Computed values

Compound & Functional & Shortest Ni-Si distance (adsorbate Ni, surface Si) [Å] & Shortest adsorbate-surface Ni-Ni bond length [Å] & Shortest Cl-Ni distance (adsorbate Cl, surface Ni) [Å] & Intramolecular Ni–Cl bond length of the adsorbed species [Å] \\
\hline
NiCl adsorbed on Ni/Si-terminated NiSi(010) (axes b < a < c) & rev-vdW-DF2 & 2.18 & 2.47 & 2.36 & 2.20 \\